Computed values

[DFT (r2SCAN)] Sc4PtNi3(11-20) surface (R-3m, #166), 4.5 Å thick film (remark: doubtful): density of states within about 0.2 eV of the Fermi energy = 0.796 states/eV per atom
[HISS] Pt5Ni(10-10) surface (P-62m, #189), 12.2 Å thick film: computed VBM–CBM gap = 0.00 eV
[DFT (r2SCAN)] La2Pd4InAl3 (C222, #21), neutral Al vacancy defect (5-fold site), 30-atom simulation cell: mean outward displacement of first-shell atoms from the defect site = -0.465 Å, maximum displacement of a host atom from its unrelaxed position = 1.122 Å
[DFT (PBEsol)] WPd4 (R-3m, #166): density of states within about 0.4 eV of the Fermi energy = 1.112 states/eV per atom